First-principles data

According to HSE06 on r2SCAN geometries, a Ga atom (bonded to 5 O at 1.86 to 2.06 Å) in amorphous In-Ga-Zn-O (In:Ga:Zn = 2:3:1) (defect-free, quenched sample 7) (remark: such values missed their lab check; a learned potential made the glass) has a C_Q (e²qQ/h) of ⁷¹Ga of -10.3 MHz.

According to r2SCAN-D4//ωB97X-D3(BJ), the gas-phase protolysis Ti(OH)3I + H2O → Ti(OH)4 + HI (remark: the same calculation in ωB97M-V missed its lab check on transition metals' reaction enthalpies) has a reaction enthalpy ΔH_r (298 K) of 22.5 kJ/mol.

According to HSE06 on r2SCAN geometries, an O atom (bonded to 2 In and 1 Ga; 3.38 Å from the defect) at an O vacancy with one H 2.5 Å away (charge -1; as H on metal; the missing O was bonded to 3 In; the metals nearest to the vacant site are In at 1.6 Å, In at 1.9 Å, In at 2.2 Å, Ga at 3.2 Å and In at 3.5 Å) in amorphous ternary oxide containing indium and gallium in a mole ratio of 1 to 1 (remark: such values missed their lab check; a learned potential made the glass; metals trap two of the electrons, and in HSE06 such forms are almost never as stable as charge +1) has a ¹⁷O quadrupole coupling C_Q (eQV_zz/h) of 3.67 MHz.

According to DFT (LDA), a HfSSe (S-Hf-Se from the bottom) on HfSe2 bilayer sliding from AbC AbC to AbC BcA stacking (sites lettered from the bottom, anions in capitals, strained to a common lattice) (remark: not checked against measurements; rough, as the gap is nearly or fully closed) has a change in the electrostatic potential discontinuity, top-side minus bottom-side vacuum of -78.1 mV, a switchable 2D polarisation (half the magnitude of the change in vertical dipole per unit area) of 0.346 pC/m, a sliding barrier starting from the AbC AbC stacking configuration of 40.01 meV per unit cell, an energy barrier per unit area for interlayer sliding away from AbC AbC stacking of 3.476 meV Å⁻², a sliding barrier relative to AbC BcA stacking of 0.99 meV per unit cell and an interlayer shear strength τ_s out of AbC AbC stacking of 589 MPa.

According to r2SCAN+rVV10, the reaction Si-O + HBr → Si-Br + H-O of one molecule with one Si-O bond in normal-density amorphous SiO2 generated by bond switching (at one 1.6 Å bond picked as typical, with the attacked Si bonded to 4 O, and the leaving O to 2 Si at an angle of 155° to the bond) (remark: the glass is a bond-switching model; the attacked bond doesn't fully break) has a transition-state ΔZPE with respect to the free molecule and the bare glass of 0.14 eV and a zero-point contribution to the energy of reaction (referenced to the isolated molecule and pristine glass) of 0.15 eV.

According to LAK ΔSCF on r2SCAN geometries, an O atom (neighbours Ga at 1.84 Å (which has 4 O), Ga at 1.98 Å (5 O), In at 2.14 Å (6 O); 2.47 Å from the defect) at interstitial H (charge -1; as H on metal; nearest metals Ga at 1.8 Å, In at 1.9 Å, Zn at 3.0 Å, In at 3.4 Å and In at 3.4 Å) in amorphous In-Ga-Zn-O (In:Ga:Zn = 3:1:1) (remark: not checked against measurements; a learned potential made the glass; usually not the lowest form at this charge; without the cell's charged background, about 0.2 eV higher per unit of positive charge) has a core-electron binding energy shift ΔCEBE of O 1s from the O mean in the defect-free film of -0.09 eV.

At the transition-state theory with Eckart tunneling on CCSD(T)//ωB97X-D3(BJ) level, the Al(CH2)(CH3)2 + CHF3 abstraction channel of the gas-phase Al(CH3)3 + CF3 reaction (remark: this method's rates of abstraction were about tenfold off measurements) shows a common logarithm of the high-pressure limiting rate coefficient in cm³ molecule⁻¹ s⁻¹ at 100 °C of -18.2, a common logarithm of the high-pressure limiting rate coefficient in cm³ molecule⁻¹ s⁻¹ at 200 °C of -17.5, a common logarithm of the high-pressure limiting rate coefficient in cm³ molecule⁻¹ s⁻¹ at 300 °C of -16.9 and a common logarithm of the high-pressure limiting rate coefficient in cm³ molecule⁻¹ s⁻¹ at 400 °C of -16.5.

According to DD-PBE0 on HSE06 geometries, F on N's site next to Mn on Ga's site in wurtzite GaN (space group P63mc) (charge +2, spin 2, about Cs symmetry, nucleus: Mn with 3 N at 1.90 to 1.92 Å and 1 F at 2.29 Å, part of the defect and with the most spin) has a spin density integrated over the atom's Voronoi cell of 3.820 electrons.

According to HSE06 ΔSCF, an O atom (bonded to 1 P at 1.63 Å and 1 Si at 1.64 Å with an angle of 135°; bonded to the added P; 5.6 Å into the amorphous SiO2 from the other interface) at a Si dangling bond (backed by three O) with P in place of the Si (charge 0; 5.9 Å into the amorphous SiO2 from the interface) in a stack of (001) silicon with a nitrided SiO2 dielectric (remark: atoms' shifts narrowly missed their lab check; one small model of the interface) has a XPS binding-energy shift of O 1s from the same atom's defect-free value of -0.01 eV.

According to r2SCAN+rVV10, the reaction AsH2C(CH3)3(g) → AsH2* + C(CH3)3* (dissociative adsorption; AsH2 goes to the In atom and C(CH3)3 to the P atom) at two bonded surface atoms (bare In and bare P) on clean InP(110) (1.47 nm² cell) (remark: not checked against measurements) has a pre-reaction adsorption energy, negative when bound of -1.00 eV and an overall reaction energy, from the separated reactants to the product of -1.34 eV.

At the r2SCAN+rVV10//rev-vdW-DF2 level, the reaction Al(acac)(CH3)2* → Al(CH3)2* + acac* on Ni(111) (acac: acetylacetonate) (remark: this method puts whole depositions too far uphill; a pose with a barely broken bond is lower) shows a reaction energy relative to isolated adsorbed species, without coadsorbate interactions of 0.79 eV.

At the HSE06 on r2SCAN geometries level, a Ga atom (bonded to 4 O at 1.82 to 1.91 Å) in amorphous In-Ga-Zn-O (In:Ga:Zn = 1:3:2) (defect-free, quenched sample 6) (remark: such values missed their lab check; a learned potential made the glass) shows a C_Q (e²qQ/h) of ⁷¹Ga of 18.0 MHz.

According to LDA on PBEsol geometries, randomly distributed Al vacancies in Zr4Al3 (space group P6/mmm) (6.2 per 100 lattice sites, or 14% of the Al sites) has a g(E_F), electronic density of states per atom at the Fermi level of 0.69 states/(eV atom).

According to DFT-r2SCAN, diffusion of the O vacancy along the Σ5 (310)[001] symmetric tilt grain boundary in rock-salt MgO (charge 0) (remark: this method missed its lab check; not relaxed in its magnetic state) has a migration energy along [001] of 2.96 eV, a migration energy along [1-30] of 3.31 eV, a migration barrier along the easiest direction, referenced to bulk of -1.71 eV and a migration barrier in the easiest direction minus the bulk's, plus the segregation energy of -2.39 eV.

According to rev-vdW-DF2, O3* on Ir(111) at an EtCp precoverage of 1.9 nm⁻² (1.61 nm² cell) (remark: this method missed its lab check on clean surfaces; includes a transfer of charge that depends on the cell, and is probably overstated; an adsorbed state may be short-lived; only a state on top of the layer, and a chemisorbed one may have been missed; it may split as it lands) has an E_ads (negative if bound) of -0.82 eV.

At the LAK on r2SCAN geometries level, an O atom (bonded to 4 Zn; 3.62 Å from the defect) at interstitial H (charge -1; as H on metal; nearest metals Ga at 1.7 Å, Zn at 1.7 Å, Ga at 2.6 Å, Zn at 2.9 Å and Zn at 3.3 Å) in amorphous ternary oxide containing gallium and zinc in a mole ratio of 1 to 2 (remark: such values missed their lab check; a learned potential made the glass; usually not the lowest form at this charge) shows a ¹⁷O quadrupole coupling C_Q (eQV_zz/h) of -2.34 MHz.